crystal  symmetry  case  theory  remark  energy of substitution [eV]
Al5 Ru6 Ti1  #12  substitutional In on the Al site (In_Al) (site 1 of 3), 1 in every 15 substituted  HSE06  -  2.01
CdZn2Te3  C222_1  B replacing Zn (site 2 of 2), on 1 of 8 sublattice sites  LDA  -  3.41
Ag8As  I4/mmm  Pt substituting for Ag (next to 11 Ag and 1 As), 1 in 24  TM  doubtful: it includes the strain energy of another functional's geometry  -0.15
δ-Al₃Ni₂  -  substitutional Mo on the Ni site (Mo_Ni), 1 in every 12 substituted  mBEEF  doubtful: it includes the strain energy of another functional's geometry  3.24
Pb3 Se1 Zr5  #193  substitutional Te on the Se site (Te_Se), 1 in every 4 substituted  PBEsol  -  1.64
Co1 K5 O2 Se1  #123  substitutional As on the Se site (As_Se), 1 in every 4 substituted  HSE06  doubtful: it includes the strain energy of another functional's geometry  3.09
Sc4BiAsSe2  P2/m  P substituting for Se (site 2 of 2), 1 in 8  r2SCAN  -  -0.14
Hf1 Si1 W1  #62  substitutional In on the Si site (In_Si), 1 in every 8 substituted  MACE-MPA-0 (machine-learned potential)  -  3.08
Cu2 Ge1 Te4 Zn1  #121  substitutional Cr on the Zn site (Cr_Zn), 1 in every 4 substituted  vdW-DF2  doubtful: it includes the strain energy of another functional's geometry  1.14
Mo3 Nb1 Se4 Te4  #156  substitutional Cr on the Mo site (Cr_Mo) (next to 6 Se), 1 in every 9 substituted  HSE06  doubtful: it includes the strain energy of another functional's geometry  0.85
ZnGa₂O₄ spinel  -  substitutional Bi on the Zn site (Bi_Zn), 1 in every 4 substituted  r²SCAN+rVV10  -  4.77
Ir3 Nb1 Y2  #194  substitutional Hf on the Nb site (Hf_Nb), 1 in every 6 substituted  r²SCAN+SOC  doubtful: it includes the strain energy of another functional's geometry  -0.57
TaW3S2Se6  P3m1  Bi substituting for S (site 2 of 2), 1 in 6  HSE06+D3(BJ)  doubtful: it includes the strain energy of another functional's geometry  3.07
SrCu3  R-3m  Ag substituting for Cu (site 1 of 2), 1 in 24  PET-OMAD-S (machine-learned potential)  -  0.06
Cd3 Hg1 S6 Zn2  #156  substitutional N on the S site (N_S) (site 5 of 6), 1 in every 18 substituted  r2SCAN  -  4.02
Al8 Co1 Sc2  #123  substitutional Nb on the Sc site (Nb_Sc), 1 in every 8 substituted  N12  -  0.58
LaZnSi  P63/mmc  In substituting for Si, 1 in 12  r²SCAN+rVV10  -  0.93
Ga1 Pd1 Y2  #11  substitutional Au on the Pd site (Au_Pd), 1 in every 8 substituted  r2SCAN  -  -0.08
Fe2 O6 Sn1 Tl1  #146  substitutional Co on the Fe site (Co_Fe) (site 2 of 2), 1 in every 8 substituted  r2SCAN  doubtful: the cells may differ in a second way, such as a distortion that only some of them made, so their differences needn't come from the stated change  0.48
Ba1 Ca1 S3 Zn1  #63  substitutional Hg on the Zn site (Hg_Zn), 1 in every 6 substituted  r²SCAN+SOC  -  1.49
tetragonal AgGaS₂  -  substitutional Nb on the Ga site (Nb_Ga), 1 in every 8 substituted  MACE-MPA-0 (machine-learned potential)  -  0.30
α-Mg₂C₃  -  substitutional Re on the Mg site (Re_Mg), 1 in every 16 substituted  HSE06  doubtful: it includes the strain energy of another functional's geometry  4.30
ordered Sn₀.₄Ge₀.₂Si₀.₄  #1  substitutional Ga on the Sn site (Ga_Sn) (site 2 of 4), 1 in every 12 substituted  r²SCAN+SOC  doubtful: it includes the strain energy of another functional's geometry  -0.07
ordered In₀.₆Ga₀.₄As₀.₄Sb₀.₆  #160  substitutional Ge on the As site (Ge_As) (next to 4 In), 1 in every 8 substituted  r²SCAN+SOC  doubtful: it includes the strain energy of another functional's geometry  1.08
In1 Sn3 Te4  #123  substitutional Ge on the Sn site (Ge_Sn) (site 1 of 2), 1 in every 12 substituted  PET-OMAD-S (machine-learned potential)  -  0.47
CrSbSe3  Pnma  Hg substituting for Sb, 1 in 8  LDA  doubtful: it includes the strain energy of another functional's geometry  0.91
stannite Cu2CdSnSe4  I-42m  Ge substituting for Se, 1 in 16  PBEsol  -  1.84
Al2 As5 Ga4 P1  #146  substitutional Ge on the P site (Ge_P), 1 in every 4 substituted  MACE-MPA-0+D3(BJ) (machine-learned potential)  -  1.36
wurtzite-stannite Cu₂CdSiSe₄  -  substitutional Te on the Cu site (Te_Cu), 1 in every 8 substituted  MACE-MPA-0+D3(BJ) (machine-learned potential)  -  1.61
Ba1 I2 O6  #15  substitutional K on the Ba site (K_Ba), 1 in every 4 substituted  PBEsol+D3  doubtful: it includes the strain energy of another functional's geometry  5.05
Cr1 N1  #139  substitutional Cd on the Cr site (Cd_Cr), 1 in every 16 substituted  MACE-MPA-0 (machine-learned potential)  -  2.72
Al3 La1 Ni2  #191  substitutional Y on the La site (Y_La), 1 in every 9 substituted  PBEsol  -  -0.28